5-ML MoS$_2$ with AbA/BcB/AbA/BaB/AbA interlayer registry, site order: bottom to top, uppercase = anion | HSE06-D3(BJ) on r²SCAN+rVV10 geometries (remark: not checked against measurements) | potential step (top vacuum minus bottom vacuum) 1.0 mV | OOP 2D polarization (positive when pointing up) 0.009 pC/m